Calculated properties

Compound	System	Theory	Remark	Hf Bader charge q (ground state) [e]
monoclinic HfO2	Ti_i, charge 0, atom: Hf with 7 O at 2.10 to 2.30 Å and 1 Ti at 2.51 Å, 2.5 Å from the defect	r2SCAN	the ground state's spin is unsure	2.40